First-principles data

the aqueous cleavage of the Si-O bond of Si(OSiH3)(OH)2-OH (a cluster model of SiO2) by water (helped by H3PO4), 3 further explicit waters, etchant at 1 mol/L, associative path | r2SCAN-D4/SMD//B3LYP-D4 (remark: this method missed its lab check) | G(reactant complex) − G(separated reactants) at 25 °C 9.2 kJ/mol | free energy ΔG of the reaction intermediate referenced to infinitely separated reactants (adduct, 25 °C) 71.5 kJ/mol | G$_{rel}$ of the product complex (25 °C, reference: infinitely separated reactants) 13.3 kJ/mol
the aqueous oxidation of the Si-C bond of Si(OH)F2-CH3 (a cluster model of a low-k organosilicate) by H2O2 with F⁻, 3 further explicit waters, etchant at 1 mol/L, its parts already together, multistep oxidation | ωB97M-V/SMD//B3LYP-D4 (remark: this method missed its lab check) | G(reactant complex) − G(separated reactants) at 25 °C 9.9 kJ/mol | ΔG‡(TS1) vs. separated reactants (Si–O formation + H transfer, 25 °C) 36.8 kJ/mol | free energy ΔG of the reaction intermediate referenced to infinitely separated reactants (adduct, 25 °C) 30.5 kJ/mol | G$_{rel}$ of the product complex (25 °C, reference: infinitely separated reactants) -336.4 kJ/mol
Si-N bond rupture at SiF$_2$-NH in the SiF$_2$NH(SiH$_2$NH)$_3$ ring by F⁻ in aqueous solution, as a cluster model of SiN_x, 3 extra explicit H2O, [etchant] = 1 M, associative pathway | ωB97M-V/C-PCM//B3LYP-D4 (remark: this method missed its lab check) | G(reactant complex) − G(separated reactants) at 25 °C 30.8 kJ/mol | ΔG‡(TS1) vs. separated reactants (Si–O formation + H transfer, 25 °C) 46.7 kJ/mol | G(first intermediate, adduct) − G(separated reactants) at 25 °C 29.6 kJ/mol | G(TS2) − G(separated reactants) for H transfer at 25 °C 33.8 kJ/mol | relative Gibbs energy of the adduct INT2 (25 °C, separated reactants as zero) 18.4 kJ/mol | relative free energy ΔG of the adduct INT3 at 25 °C with the separated reactants as reference 18.4 kJ/mol
aqueous reaction SiF$_3$-NHSiF$_3$ + OH⁻ (Si–N scission, SiN_x cluster model), 3 extra explicit H2O, [etchant] = 1 M, associative pathway | ωB97M-V/SMD//B3LYP-D4 (remark: this method missed its lab check) | G(reactant complex) − G(separated reactants) at 25 °C -37.0 kJ/mol | Gibbs free energy of the first transition state (Si-O bond formation and 2 H transfers) relative to the separated reactants at 25 °C 3.1 kJ/mol | G(first intermediate, adduct) − G(separated reactants) at 25 °C -103.6 kJ/mol | relative Gibbs energy of the adduct INT2 (25 °C, separated reactants as zero) -67.5 kJ/mol | TS3 free energy relative to infinitely separated reactants (Si–N scission with 2 H transfers, T = 25 °C) -18.9 kJ/mol | G$_{rel}$ of the product complex (25 °C, reference: infinitely separated reactants) -117.4 kJ/mol
Zr-O bond breaking by H$_3$PO$_4$(aq) in ZrO$_2$ modeled as a Zr(OH)$_3$-OZr(OH)$_3$ cluster, 1 more explicit water molecule(s), etchant 1 M, mechanism in which the metal first takes up the new group | ωB97M-V/SMD//B3LYP-D4 (remark: this method missed its lab check; includes the metal's uptake of water; the metal may hold too few waters; forms with a further bridge, which can be much lower, were left out) | G(reactant complex) − G(separated reactants) at 25 °C -39.8 kJ/mol | G(first intermediate) − G(separated reactants) at 25 °C (intermediate with the bond intact and a new non-water group on the metal) -90.9 kJ/mol | G(TS2) − G(separated reactants) for H transfer at 25 °C -68.5 kJ/mol | second-intermediate free energy referenced to the free reactants (bond not yet broken, entering group other than water bonded to the metal, 25 °C) -88.0 kJ/mol | free energy of the Zr–O bond-forming transition state TS3 relative to the isolated reactants at 25 °C -70.4 kJ/mol | Gibbs energy ΔG at 25 °C of the third intermediate referenced to the separated reactants (uncleaved bond, new ligand other than water at the metal centre) -109.4 kJ/mol
the aqueous cleavage of the Hf-O bond of Hf(OH)F2-OHf(OH)3 (a cluster model of HfO2) by acid hydrolysis with H3O⁺, 3 further explicit waters, etchant at 1 mol/L, hydrolysis | PBE0-D3(BJ)/SMD//B3LYP-D4 (remark: this method missed its lab check; includes the metal's uptake of water; the metal may hold too few waters; forms with a further bridge, which can be much lower, were left out) | G(reactant complex) − G(separated reactants) at 25 °C -116.3 kJ/mol | Gibbs energy of activation Δ‡G from separated reactants (hafnium–oxygen bond cleavage, T = 25 °C) -53.5 kJ/mol | G$_{rel}$ of the product complex (25 °C, reference: infinitely separated reactants) -84.6 kJ/mol
Ge–O bond-breaking reaction Ge(OH)$_3$-OSiH$_3$ + F⁻ in water (SiGe oxide cluster model), 1 extra explicit H2O, 1 M etchant, associative mechanism | ωB97M-V/C-PCM//B3LYP-D4 (remark: this method missed its lab check; with so few waters the separated reactants lie too high, so the etchant seems too reactive) | G(reactant complex) − G(separated reactants) at 25 °C -16.6 kJ/mol | ΔG$_{TS1}$ relative to the sum of the isolated reactants (Ge–F bond making, T = 25 °C) -15.5 kJ/mol | free energy ΔG of the reaction intermediate referenced to infinitely separated reactants (adduct, 25 °C) -42.9 kJ/mol | ΔG‡(TS2) with respect to the separated reactants for Ge–O bond scission at 25 °C 11.1 kJ/mol | G$_{rel}$ of the product complex (25 °C, reference: infinitely separated reactants) -29.6 kJ/mol
Sn-O bond breaking by H$_3$PO$_4$(aq) in SnO$_2$ modeled as a Sn(OH)$_3$-OSn(OH)$_3$ cluster, microsolvated by 6 extra waters, 1 mol/L etchant, metal binds the entering ligand first | ωB97M-V/SMD//B3LYP-D4 (remark: this method missed its lab check; includes the metal's uptake of water; the metal may hold too few waters; forms with a further bridge, which can be much lower, were left out) | G(reactant complex) − G(separated reactants) at 25 °C -125.4 kJ/mol | ΔG$_{TS1}$ relative to the sum of the isolated reactants (Sn–O bond making, T = 25 °C) -77.1 kJ/mol | relative free energy of the pre-cleavage intermediate carrying a new non-aqua ligand on the metal (25 °C, sum of isolated reactants set to zero) -133.8 kJ/mol | free energy of the second transition state with respect to the isolated reactants, Sn–O bond making and Sn–O bond breaking, 25 °C -69.1 kJ/mol | G$_{rel}$ of the product complex (25 °C, reference: infinitely separated reactants) -108.0 kJ/mol
the aqueous oxidation of the Si-Si bond of SiH(OSiH3)(SiH3)-SiH3 (a cluster model of silicon's native oxide) by H2O2 with HF, 3 further explicit waters, etchant at 1 mol/L, its parts already together, multistep oxidation | LC-ωPBE-D3(BJ)/SMD//B3LYP-D4 (remark: this method missed its lab check) | G(reactant complex) − G(separated reactants) at 25 °C 26.6 kJ/mol | free energy ΔG of the reaction intermediate referenced to infinitely separated reactants (adduct, 25 °C) 71.3 kJ/mol | TS2 free energy at 25 °C referenced to infinitely separated reactants (Si-O bond making, Si-Si and O-O bond breaking, 2 H transfers) 126.0 kJ/mol | G$_{rel}$ of the product complex (25 °C, reference: infinitely separated reactants) -496.8 kJ/mol
the aqueous cleavage of the Nb-N bond of NbO(OH)2-NHNbO(OH)2 (a cluster model of the oxidised surface of a nitride of Nb) by HF, 3 further explicit waters, etchant at 1 mol/L, a path on which the metal first binds the new group | PBE0-D3(BJ)/SMD//B3LYP-D4 (remark: this method missed its lab check; includes the metal's uptake of water; the metal may hold too few waters; forms with a further bridge, which can be much lower, were left out) | G(reactant complex) − G(separated reactants) at 25 °C -46.9 kJ/mol | ΔG$_{TS1}$ relative to the sum of the isolated reactants (Nb–F bond making, T = 25 °C) -33.2 kJ/mol | G(first intermediate) − G(separated reactants) at 25 °C (intermediate with the bond intact and a new non-water group on the metal) -35.7 kJ/mol | second-intermediate free energy referenced to the free reactants (bond not yet broken, entering group other than water bonded to the metal, 25 °C) -78.8 kJ/mol | TS3 free energy vs. free reactants (H transfer with Nb-N bond rupture, 25 °C) -51.6 kJ/mol | G$_{rel}$ of the product complex (25 °C, reference: infinitely separated reactants) -131.3 kJ/mol
Ge–H oxidation in Ge(SiH$_3$)$_3$–H (SiGe cluster model) by H$_2$SO$_5$(aq), one-step oxidation by 1 molar preassociated etchant with 3 added explicit waters | r2SCAN-D4/SMD//B3LYP-D4 (remark: this method missed its lab check) | G(reactant complex) − G(separated reactants) at 25 °C 39.3 kJ/mol | relative Gibbs free energy of the TS (separated reactants = 0, 25 °C, forms Ge-O and H-O, breaks Ge-H and O-O, transfers 2 H) 63.0 kJ/mol | G$_{rel}$ of the product complex (25 °C, reference: infinitely separated reactants) -349.3 kJ/mol
Si–C bond cleavage by H$_3$PO$_4$ in the low-k organosilicate cluster model Si(OH)F$_2$-CH$_3$ in aqueous solution, 3 extra explicit H2O, [etchant] = 1 M, associative pathway | ωB97M-V/C-PCM//B3LYP-D4 (remark: this method missed its lab check) | G(reactant complex) − G(separated reactants) at 25 °C 16.0 kJ/mol | ΔG$_{TS1}$ relative to the sum of the isolated reactants (Si–O bond making, T = 25 °C) 40.9 kJ/mol | free energy ΔG of the reaction intermediate referenced to infinitely separated reactants (adduct, 25 °C) 35.1 kJ/mol | Gibbs free energy of TS2 (Si–C bond cleavage with 2 H transfers) relative to the separated reactants at 25 °C 169.0 kJ/mol | G$_{rel}$ of the product complex (25 °C, reference: infinitely separated reactants) -47.9 kJ/mol
the aqueous cleavage of the Si-Si bond of Si(OH)3-Si(GeH3)3 (a cluster model of SiGe) by OH⁻, 3 further explicit waters, etchant at 1 mol/L, associative path | LC-ωPBE-D3(BJ)/SMD//B3LYP-D4 (remark: this method missed its lab check) | G(reactant complex) − G(separated reactants) at 25 °C -11.9 kJ/mol | ΔG‡(TS1) vs. separated reactants (Si–O formation + H transfer, 25 °C) 44.1 kJ/mol | G(first intermediate, adduct) − G(separated reactants) at 25 °C 12.6 kJ/mol | free energy of intermediate 2, with the bond cleaved and a new group on the centre, relative to the isolated reactants at 25 °C -20.1 kJ/mol | free energy of the third activated complex (H transfer) relative to the sum of the individual reactant free energies at 25 °C -6.2 kJ/mol | G$_{rel}$ of the product complex (25 °C, reference: infinitely separated reactants) -91.2 kJ/mol
wet-etch step in which aqueous HF$_2$⁻ and NH$_4$⁺ together break the Si-N bond of the SiCN model Si(CH$_3$)$_3$-NHSiH$_3$, 1 M pre-complexed etchant, +3 explicit H2O, direct reaction, no adduct formed | ωB97M-V/C-PCM//B3LYP-D4 (remark: this method missed its lab check) | G(reactant complex) − G(separated reactants) at 25 °C 48.4 kJ/mol | ΔG‡ relative to separated reactants (Si-F forming, Si-N breaking, 25 °C) 82.3 kJ/mol | G$_{rel}$ of the product complex (25 °C, reference: infinitely separated reactants) 4.0 kJ/mol
the aqueous cleavage of the Si-H bond of SiH2(GeH3)-H (a cluster model of SiGe) by HF with H3O⁺, 3 further explicit waters, etchant at 1 mol/L, its parts already together, direct path with no adduct | DLPNO-CCSD(T)/CBS//B3LYP-D4 plus ωB97M-V/SMD solvation (remark: this method missed its lab check) | G(reactant complex) − G(separated reactants) at 25 °C 33.4 kJ/mol | relative Gibbs free energy of the TS for Si–F formation, Si–H cleavage and 3 H transfers at 25 °C (separated reactants = 0) 108.0 kJ/mol | G$_{rel}$ of the product complex (25 °C, reference: infinitely separated reactants) -47.9 kJ/mol
the aqueous cleavage of the B-N bond of B(NH2)2-NHB(NH2)2 (a cluster model of boron nitride) by water (helped by H3PO4), 3 further explicit waters, etchant at 1 mol/L, associative path | PBE0-D3(BJ)/SMD//B3LYP-D4 (remark: this method missed its lab check) | G(reactant complex) − G(separated reactants) at 25 °C -10.1 kJ/mol | ΔG‡(TS1) vs. separated reactants (B–O formation + H transfer, 25 °C) 21.4 kJ/mol | G(first intermediate, adduct) − G(separated reactants) at 25 °C -27.3 kJ/mol | G(TS2) − G(separated reactants) for H transfer at 25 °C -28.7 kJ/mol | relative Gibbs energy of the adduct INT2 (25 °C, separated reactants as zero) -61.0 kJ/mol | free energy of the third activated complex (H transfer) relative to the sum of the individual reactant free energies at 25 °C -53.6 kJ/mol